Calculated properties

| formula | space group | case | method | remark | result |
|---|---|---|---|---|---|
| amorphous InGaZnO4 of low density (4.75 g/cm³) | - | O atom (bonded to 1 In and 3 Zn at 1.98 to 2.07 Å), defect-free, quenched sample 5 | r²SCAN | such values missed their lab check; a learned potential made the glass | electric quadrupole coupling constant C_Q of the O-17 nucleus 2.96 MHz; electric field gradient asymmetry parameter 0.34 |
| SiHF(ads) → SiH(ads) + F(ads) on the Ir(211) surface | - | - | optB88-vdW//rev-vdW-DF2 | not checked against measurements | reaction energy with each species adsorbed separately 0.09 eV |
| hexagonal GaN (layered, basal planes fixed flat) with site occupancies of 4.17% Mg (cation) and 4.17% O (anion) | - | stress-free, one quasi-random Ga46Mg2N46O2 cell | HSE06 on r2SCAN+rVV10 geometries | not checked against measurements | total energy relative to the wurtzite structure 447.0 meV per formula unit |
| ZB ZnO containing 25% strontium (cation basis) | - | stress-free, one quasi-random Zn36Sr12O48 cell | r2SCAN+rVV10 | - | cell volume divided by the number of cation sites 26.66 Å³ |
| ZrO2(-111) (monoclinic, fluorinated surface, 18.0 F/nm²) | - | reaction ZrCl* + F* + SiCl4(g) → ZrCl2* + SiFCl3(g) at a top Zr atom (originally bonded to already come out onto the surface, 6.4 Å from its site, and has 6 F), in a rebuilt form of the surface, 1.33 nm² cell | rev-vdW-DF2//r2SCAN+rVV10 | not checked against measurements; the surface has many rebuilt forms, and lower ones may exist; the surface is metastable, as it has a lower form | ΔE of ligand uptake -0.21 eV |
| EtOH adsorbed on α-cristobalite SiO2(101) with 4.9 single silanols per nm² | - | coverage 0.61 per nm², intact | HSE06-D3//r2SCAN+rVV10 | the same calculation in r2SCAN+rVV10 missed its lab check | electronic adsorption energy ΔE_ads, exothermic negative -0.84 eV |
| rutile polymorph of TiO2 | - | (101) film strained 25% of the way to the lattice of WO2, space group P21/c, the ideal rutile cell's axes | DFT-LDA | the same calculation in r2SCAN+rVV10 missed its lab check; its symmetry isn't settled; r2SCAN+rVV10 missed a lab check of how strain shifts anatase's soft mode; undoped rutile TiO2 comes out much too soft | frequency of the soft mode polarized along a 73 1/cm; soft-mode frequency along the b axis 75 1/cm; frequency of the soft mode polarized along c 73 1/cm; Δε_soft/ε_ion along a 0.52; fraction of the b-axis ionic permittivity due to the soft mode 0.47; Δε_soft/ε_ion along c 0.87 |
| carbon-depositing step CCN* → CN* + C* on the (10-15) face of ruthenium | - | - | RPBE//rev-vdW-DF2 | - | E_TS − E_IS, with the adsorbed reactant as initial state 1.01 eV |
| the gas-phase dissociation HfCp2(OH)2⁺ → HfCp(OH)2 + Cp⁺ | - | - | ωB97M-V//ωB97X-D3(BJ) | not checked against measurements | 0 K dissociation energy 4.28 eV |
| otherwise H-covered 4H-SiC(11-20) | - | band of the antisymmetric deformation of SiH3 bonded to C (the higher in wavenumber of 2 such; one mode per cell) at the reacting site after the step SiH4(g) → SiH3* + H* (at two bonded surface atoms (bare Si and bare C)), 1.1 nm² cell | r2SCAN+rVV10 | not checked against measurements; the product may have lower forms | infrared band strength per cell for out-of-plane polarisation 0.7 km/mol |
| gaseous SbF2Br⁻ | - | doublet, anion of: bromodifluoroantimony | ωB97X-D3(BJ) | - | ω_1 (harmonic, 6 modes in ascending order) 54 1/cm; ω_2 (harmonic, 6 modes in ascending order) 91 1/cm; ω_3 (harmonic, 6 modes in ascending order) 152 1/cm; ω_4 (harmonic, 6 modes in ascending order) 228 1/cm; ω_5 (harmonic, 6 modes in ascending order) 460 1/cm; ω_6 (harmonic, 6 modes in ascending order) 583 1/cm |
| amorphous HfO2 with 6.7 OH/nm² | - | reaction O-H* + HfCp(NMe2)3 → O-Hf(C5H5)(NMe2)2* + HNMe2 (HfCp(NMe2)3 = (cyclopentadienyl)tris(dimethylamido)hafnium) at a full inhibitor layer of methanethiol (bound by MeSH + OH* → CH3S* + H2O; 3.3 per nm²), less one molecule per cell,, 1.19 nm² cell, gas at 10 Pa | transition-state theory on ωB97M-V//r2SCAN+rVV10 | not checked against measurements; a spectator ligand has slipped on or left its metal; one patch of a glass that a learned potential made; with estimated vibrations | base-10 logarithm of the reverse rate coefficient in s⁻¹ at 250 °C 11.7 |
| RP-structured Sr4Ti3O10 | - | (001) film at -3% biaxial strain, space group Cmce, the ideal Ruddlesden-Popper cell's axes a ≤ b | GGA-PBEsol | the same calculation in PBEsol on the r2SCAN+rVV10 structure missed its lab check; the Ruddlesden-Popper cell can't hold tilts that may lower it | optical dielectric constant ε_opt (E ∥ a) 5.82; clamped-ion permittivity along the b axis 5.82; high-frequency dielectric constant along c 5.43 |
| H loss from cyclic CCHCHCHCHCH* to cyclic CCCHCHCHCH* and adsorbed H on Al-terminated RuAl(100) | - | - | rev-vdW-DF2 | not checked against measurements | reaction energy with each species adsorbed separately 0.32 eV |
| HfSi2 | Cmcm | stoichiometric crystal | RPBE + transition-state theory with r2SCAN vibrations | the same calculation in r2SCAN missed its lab check on diffusion in compounds; a lower path may exist | activation energy for net-transport (not tracer) diffusion of Si along the b axis at 300 °C 2.21 eV; base-10 logarithm of the net-transport diffusion coefficient of silicon along [010], as distinct from its tracer value, in cm²/s at 100 °C -31.0; base-10 logarithm of the net-transport diffusion coefficient of silicon along [010], as distinct from its tracer value, in cm²/s at 300 °C -20.6; base-10 logarithm of the net-transport diffusion coefficient of silicon along [010], as distinct from its tracer value, in cm²/s at 400 °C -17.7 |
| gas-phase oxidative addition of H2 to Ru(CO)3 to form RuH2(CO)3 | - | - | transition-state theory with Eckart tunneling on r2SCAN-D4//ωB97X-D3(BJ) | the same calculation in ωB97M-V missed its lab check on rates; in ωB97M-V at 300 °C it's limited by collisions, so only an upper bound; overstated, as the saddle lies below the reactants; may be far slower at low pressure | log10 of the high-pressure-limit rate constant (cm³ molecule⁻¹ s⁻¹) at 100 °C -8.8; log10 of the high-pressure-limit rate constant (cm³ molecule⁻¹ s⁻¹) at 200 °C -8.8; log10 of the high-pressure-limit rate constant (cm³ molecule⁻¹ s⁻¹) at 300 °C -8.7; log10 of the high-pressure-limit rate constant (cm³ molecule⁻¹ s⁻¹) at 400 °C -8.7 |
| monoclinic Ga2O3 | - | (C_O + Va_O) complex, charge +1, spin 1/2, on the O site with 3 Ga at a mean 1.91 Å and the O site with 4 Ga at a mean 2.01 Å, about Cs symmetry | HSE | this charge is never the stable one | spin population summed over all C atoms 0.83 electrons; spin population summed over all Ga atoms 0.04 electrons; spin population summed over all O atoms 0.13 electrons |
| the aqueous equilibrium [AuBr3(H2O)] + Br⁻ ⇌ [AuBr4]⁻ + H2O | - | - | LC-ωPBE-D3(BJ)/SMD//B3LYP-D4 with no outer waters | the same calculation in ωB97M-V/SMD missed its lab check; the method's mean absolute error on like measurements is 8.8 log units | log K for binding at 25 °C 15.8 |
| Si2 adsorbed at the (011) face of PtSi with Si termination (axis convention b < a < c) | - | - | rev-vdW-DF2 | this method missed its lab check | formation energy ΔE_f with respect to gaseous SiH4 and H2 -0.22 eV |
| an isolated pair of neutral N and Sr atoms | - | lowest electronic state found, spin-unrestricted | scalar-relativistic r2SCAN | - | N↑ − N↓ at 0.15 Å separation 3; N↑ − N↓ at 0.2 Å separation 3; N↑ − N↓ at 0.25 Å separation 3; N↑ − N↓ at 0.3 Å separation 1; N↑ − N↓ at 0.35 Å separation 1; N↑ − N↓ at 0.4 Å separation 1 |
| the reaction O2* → 2 O* on Si-terminated CoSi2(111) | - | - | optB88-vdW//rev-vdW-DF2 | the same calculation in rev-vdW-DF2 missed its lab check; it probably has a faster way to split; no saddle, as the path falls straight to the products; a reactant or product has no intact minimum | maximum energy along the proposed reaction path, relative to the gas-phase reactant -2.20 eV |
| non-crystalline Ga-Zn oxide of metal composition Ga:Zn = 5:1 | - | O atom (bonded to 3 Ga; 3.23 Å from the defect) at an O vacancy holding two H (charge +2; as one H on metal and a hydroxyl; the missing O was bonded to 2 Ga and 2 Zn; nearest metals Ga at 1.8 Å, Zn at 2.2 Å, Ga at 2.3 Å, Zn at 2.5 Å and Ga at 3.2 Å) | LAK on r2SCAN geometries | such values missed their lab check; a learned potential made the glass | electric quadrupole coupling constant C_Q of the O-17 nucleus 4.63 MHz |
| Al | Fm-3m | In on Al's site | GGA-PBEsol | this method missed its lab check | formation energy change ΔE_form for a -1.5% hydrostatic change in cell volume 74 meV; formation energy change ΔE_form for a +1.5% hydrostatic change in cell volume -71 meV; formation energy relative to the unstrained crystal at -2% biaxial strain in the (111) plane 112 meV; formation energy relative to the unstrained crystal at +2% biaxial strain in the (111) plane -105 meV; strain-induced shift in formation energy, uniaxial stress along [100], ε = -1% 16 meV; strain-induced shift in formation energy, uniaxial stress along [100], ε = +1% -13 meV |
| Ge-I | - | (N_Ge + Si_Ge) complex, net spin 1 μB at charge 0 and 0 μB at charge -1 | DD-r2SCAN | such values missed their lab check | classical (Franck-Condon) emission energy for radiative electron capture at charge 0 0.16 eV; vertical optical ionization energy, hole to the valence band, initial charge state 0 0.54 eV |
| BaAg5 | P6/mmm | - | GGA-PBEsol | not checked against measurements | ρ₀λ product along a (constant mean free path approximation) 20.1 ×10⁻¹⁶ Ω m²; c-axis ρ₀λ figure of merit in the constant-mean-free-path approximation 9.21 ×10⁻¹⁶ Ω m²; product of bulk resistivity and electron mean free path, averaged over current directions, with constant mean free path 14.4 ×10⁻¹⁶ Ω m² |
| a stack of amorphous HfO2 on monolayer MoS2 | - | interface 1 | r2SCAN+rVV10 | one small model of the interface; the same calculation in HSE06 missed its lab check | valence band offset (VBM of monolayer MoS2 less that of amorphous HfO2) 0.41 eV; conduction band offset (CBM of amorphous HfO2 less that of monolayer MoS2) 2.27 eV |
| gas-phase reaction Si3H8 + H2O → SiH(SiH3)2(OH) + H2 | - | - | transition-state theory on r2SCAN-D4//PBE0-D3(BJ) | not checked against measurements; the barrier from the reactants' complex may be much higher | log10 of the pseudo-first-order rate constant in s⁻¹ at 100 Pa of co-reactant and 200 °C -12.1; log10 of the pseudo-first-order rate constant in s⁻¹ at 100 Pa of co-reactant and 300 °C -9.5; log10 of the pseudo-first-order rate constant in s⁻¹ at 100 Pa of co-reactant and 400 °C -7.7 |
| single Al atom on free-standing 1H-MoS2 monolayer with a double O_S substitution at one S column | - | where it lands | r2SCAN+rVV10 | - | Bader charge on the Al atom 1.04 e; shortest aluminum–oxygen distance 1.84 Å |
| an extra Co atom in amorphous Si3N4 | - | charge +1, mean over cells | r²SCAN | a learned potential made the glass | Bader net charge q_B of Co at the top of the migration barrier 0.64 e; saddle-point net spin moment for migration 2 μB; minimum Co–neighbour separation at the saddle point of the migration path 1.92 Å; strain energy of the amorphous host at the migration saddle point 2.22 eV |
| amorphous indium gallium zinc oxide with an atomic ratio of In:Ga:Zn = 1:2:1 | - | O atom (bonded to 2 In, 1 Ga and 1 Zn; 3.77 Å from the defect) at interstitial H (charge +1; as a hydroxyl; nearest metals In at 2.7 Å, Ga at 2.9 Å, In at 2.9 Å, Ga at 3.2 Å and Ga at 3.3 Å) | r²SCAN | such values missed their lab check; a learned potential made the glass; includes a lasting rearrangement of the glass | electric quadrupole coupling constant C_Q of the O-17 nucleus -0.76 MHz; electric field gradient asymmetry parameter 0.74 |
| lone Ru adatom on the Pb-alloyed W(110) surface, with Pb in 25% of top-layer sites | - | - | r2SCAN+rVV10 | the added element's arrangement is assumed | shortest interatomic distance to W at the top of the lowest hopping barrier 2.19 Å; vertical distance above the clean surface's outermost atom at the saddle of the minimum-barrier hop 1.14 Å; Bader charge at the saddle point of the lowest-barrier hop -0.37 e; magnitude of the adatom's Hirshfeld spin moment at the transition state of the lowest-barrier hop 0.00 μB |
| MeOH adsorbed on bare Rh(111) | - | coverage 1.01 per nm², intact | r2SCAN+rVV10 | - | shortest O_ads–Rh_surf bond distance 2.21 Å; largest Δr(C–O) upon adsorption 0.022 Å; largest Δr(O–H) upon adsorption 0.009 Å; largest Δr(C–H) upon adsorption -0.004 Å |